DFT results

Task: estimate the HSE06 hybrid DFT result for a defect pair of Ga-site Sn and Ga-site Sc (Sn_Ga–Sc_Ga) in GaN (remark: shallow levels aren't counted).
Answer: most favorable charge state for all E_F from VBM to CBM 1 e

Task: estimate the r²SCAN+rVV10 result for a (100) slab of Hg₂MgTe₃ (#36) (HgTe termination above MgTe, from the bulk band edges).
Answer: E_vac − E_CBM 4.7 eV

Task: estimate the PBE0 result for a defect pair of a Ge vacancy defect and Ge-site Si (Vac_Ge–Si_Ge) in argutite (GeO₂) (remark: the host may rearrange around Si_Ge–v_Ge(0); Si_Ge–v_Ge can rearrange into a lower defect; v_Ge(0) can rearrange into a lower defect; the host may rearrange around v_Ge(0); v_Ge can rearrange into a lower defect).
Answer: binding energy ((Si_Ge–Vac_Ge) (q = 0) formed from Si_Ge (q = 0) + Vac_Ge (q = 0), energy cost of separating the pair) -0.05 eV

Task: estimate the r2SCAN meta-GGA result for a (101̄1) slab of PdBaNaH₃ (#194) (half a plane of Na termination above BaH).
Answer: unoccupied surface-state position below the conduction band edge 0.32 eV and scalar surface stress ½ Tr f (positive if tensile) 0.4 N/m

Q: What does HSE06 hybrid DFT give for a vacancy of O next to a vacancy of O in α-quartz SiO2 (P3221) (remark: v_O–v_O(+2) may not be converged)?
A: The total magnetization for charge state q = +2 is 0 μ_B.

Task: estimate the r2SCAN meta-GGA result for a (101̄0) slab of SrAs₂O₆ (#193) (2 O termination above As, from the bulk band edges).
Answer: E_vac − E_CBM 4.7 eV

Q: What does r²SCAN+rVV10 give for a (111) slab of antifluorite Na₂Te (Na termination above Te, from the bulk band edges)?
A: The E_vac − E_CBM is 1.6 eV.

Q: What does HSE06 hybrid DFT give for the (001) surface of Si2BP (I-42d) (ending in 2 Si over BP, from the bulk band edges)?
A: The ionization potential is 5.5 eV.

Task: estimate the r²SCAN+rVV10 result for MnCaC (#129).
Answer: E_exf per unit area 93.4 meV/Å^2, per-atom exfoliation energy 181 meV atom⁻¹, N(E_F) of the monolayer 0.36 per eV per atom, work function W of the 2D sheet 3.45 eV and single-layer total magnetization 1.34 μB per formula unit

Task: estimate the HSE06 hybrid DFT result for O interstitial migration in diamond-cubic C (neutral).
Answer: migration energy E_m for 3D transport 3.16 eV

Q: What does r²SCAN with HSE06 band edges give for Na on K's site in K2HfH6 (P-62m) (in equilibrium with the phases into which the crystal would decompose) (remark: further charges may be stable)?
A: The formation energy at the VBM for charge state 0 is 0.25 eV and the formation energy at the VBM for charge state -1 is 5.34 eV.

Task: estimate the r²SCAN+rVV10 with HSE06 band edges result for In on Sn's site in CaCdSn2Se4 (P2/m) (site 1f at 0 0.5 0.5) (remark: further charges may be stable).
Answer: E(+/−) - E_VBM 0.26 eV and E_CBM - E(+/−) 0.02 eV